Crystal & Case & Functional & Remark & Result \\
\hline
non-crystalline In₂O₃ & O atom (of those within 4 Å) whose 1s level changes most at an O vacancy (charge +2) & LAK with a full core hole on r2SCAN geometries & such values missed their lab check; a learned potential made the glass; some sites aren't minima in HSE06; some sites include a lasting rearrangement of the glass & average shift in the center of gravity of the O K-edge absorption spectrum relative to the same atom without the defect (29 sites) -0.08 eV; O K-edge absorption centroid shift relative to the same atom without the defect, minimum over 29 sites -0.54 eV; maximum signed shift among 29 sites of the O K-edge NEXAFS centroid from that of the same atom in the defect-free cell 0.30 eV; 1σ(ΔE_centroid) for O K-edge absorption over 29 sites 0.23 eV; O K-edge XAS centroid shift versus the same atom in the defect-free cell, averaged over 17 sites with 3 In neighbours -0.05 eV; O K-edge XAS centroid shift versus the same atom in the defect-free cell, averaged over 11 sites with 4 In neighbours -0.10 eV \\
amorphous indium-zinc oxide (1:2 In:Zn) & O atom (of those within 4 Å) whose 1s level changes most at an O vacancy (charge +2) & r2SCAN with a full core hole & such values missed their lab check; a learned potential made the glass; some sites aren't minima in HSE06; some sites include a lasting rearrangement of the glass & average shift in the center of gravity of the O K-edge absorption spectrum relative to the same atom without the defect (31 sites) -0.16 eV; O K-edge absorption centroid shift relative to the same atom without the defect, minimum over 31 sites -0.67 eV; maximum signed shift among 31 sites of the O K-edge NEXAFS centroid from that of the same atom in the defect-free cell 0.17 eV; 1σ(ΔE_centroid) for O K-edge absorption over 31 sites 0.21 eV; average shift in the center of gravity of the O K-edge absorption relative to the same atom without the defect (3 sites with 2 In and 1 Zn nearest neighbors) 0.02 eV; average shift in the center of gravity of the O K-edge absorption relative to the same atom without the defect (8 sites with 2 In and 2 Zn nearest neighbors) -0.15 eV \\
non-crystalline InGaZnO₄ & O atom (of those within 4 Å) whose 1s level changes most at an O vacancy (charge +2) & r2SCAN with half a core hole & such values missed their lab check; a learned potential made the glass; some sites include a lasting rearrangement of the glass & shift of the O K-edge absorption centroid relative to the same atom without the defect, mean over the 11 sites bonded to 1 In, 1 Ga and 2 Zn -0.19 eV \\
amorphous indium-zinc oxide (5:1 In:Zn) & O atom (of those within 4 Å) whose 1s level changes most at an O vacancy (charge 0) & r2SCAN with a full core hole & such values missed their lab check; a learned potential made the glass; most sites may ionize in a larger cell; some sites aren't minima in HSE06; some sites include a lasting rearrangement of the glass & average shift in the center of gravity of the O K-edge absorption spectrum relative to the same atom without the defect (21 sites) -0.02 eV; O K-edge absorption centroid shift relative to the same atom without the defect, minimum over 21 sites -0.49 eV; maximum signed shift among 21 sites of the O K-edge NEXAFS centroid from that of the same atom in the defect-free cell 0.41 eV; 1σ(ΔE_centroid) for O K-edge absorption over 21 sites 0.25 eV; average shift in the center of gravity of the O K-edge absorption relative to the same atom without the defect (3 sites with 2 In and 2 Zn nearest neighbors) 0.02 eV; O K-edge XAS centroid shift versus the same atom in the defect-free cell, averaged over 4 sites with 3 In neighbours 0.14 eV \\
a-InGaZnO (In:Ga:Zn = 1:3:2) & O atom (of those within 4 Å) whose 1s level changes most at an O vacancy (charge +2) & r2SCAN with a full core hole & such values missed their lab check; a learned potential made the glass; some sites include a lasting rearrangement of the glass & average shift in the center of gravity of the O K-edge absorption spectrum relative to the same atom without the defect (33 sites) -0.11 eV; O K-edge absorption centroid shift relative to the same atom without the defect, minimum over 33 sites -0.66 eV; maximum signed shift among 33 sites of the O K-edge NEXAFS centroid from that of the same atom in the defect-free cell 0.44 eV; 1σ(ΔE_centroid) for O K-edge absorption over 33 sites 0.25 eV \\